Calculated properties

the aqueous equilibrium C6H6O3 ⇌ C6H5O3⁻ + H⁺, ligand, in any protonation state: maltolate by ωB97M-V/SMD//B3LYP-D4 with 12 explicit outer waters plus a DLPNO-CCSD(T) correction found without them (remark: the method's mean absolute error on like measurements is 1.0 log units) => pKa value at 25 °C 7.9